Calculated properties

* a free-standing (010) film of 6 cation layers cut from polar orthorhombic (Pca21) HfO2, polar axis c, 2×1 cell, bare, doped with 1 La for Hf and 1 interstitial H per 53 Å² cell, dopants in the second cation layer at the face with the higher vacuum level before doping: r2SCAN on r2SCAN+rVV10 geometries (remark: the same calculation in r2SCAN+rVV10 missed its lab check) La segregation energy with respect to the middle of the slab (negative values favour segregation) -0.620 eV per La